Simulation summary

DFT (LDA) predicts that CoNiP in No. 129 (-1.5% biaxial strain in the (100) plane) (remark: doubtful: the average over energy may be far from the value at the Fermi level itself, and can even change the other way) has a density of states within about 0.2 eV of the Fermi level of 0.208 states/eV per atom.
OFR2 predicts that famatinite-type Cu3SbSe4 (+2% uniaxial strain along [001], other dimensions held) has a density of states within about 0.2 eV of the Fermi level of 0.346 states/eV per atom, an energy relative to the unstrained cell of 2.115 meV/atom and a uniaxial stress, positive in tension of 1.726 GPa.
HISS predicts that Ta4W5 in I4/mmm has a density of states within about 0.2 eV of the Fermi level of 0.547 states/eV per atom.
DFT (r2SCAN) predicts that Sc6AlSn in No. 123 has a density of states within about 0.2 eV of the Fermi level of 1.700 states/eV per atom.
PBEsol+SOC gives PtNi2 in P-3m1 a density of states within about 0.2 eV of the Fermi level of 1.577 states/eV per atom, a largest spin moment on one atom of 0.702 μB and a largest orbital moment on one atom, in size of 0.057 μB.
DFT (LDA) gives Sc2RuPt in No. 225 a density of states within about 0.2 eV of the Fermi level of 0.316 states/eV per atom and a mean Fermi velocity of 5.149 10⁵ m/s.
hybrid DFT (HSE06) predicts that Mg3RuPd2InPb2 in No. 38 (on the lattice of Mg3RuPd2InGe2) (remark: doubtful) has a density of states within about 0.2 eV of the Fermi level of 0.327 states/eV per atom.
WC gives UPt in No. 63 a density of states within about 0.2 eV of the Fermi level of 2.202 states/eV per atom, a mean Fermi velocity of 1.318 10⁵ m/s and a spin polarisation near the Fermi level of 40.61 %.